Simulation summary

Sr₃WN₄ (Pmn2₁, No. 31), H in an interstitial position (Hᵢ) by r²SCAN with HSE06 band edges => (+/−) thermodynamic transition level above the valence band edge 1.67 eV, (+/−) thermodynamic transition level below the conduction band edge 1.46 eV
MgTe₂O₅ (Pbcn, No. 60), Fe at the Mg position (Fe_Mg) by DD-RSH-CAM => (+/0) thermodynamic transition level above the valence band edge 2.06 eV, donor ionization energy (+/0) 2.19 eV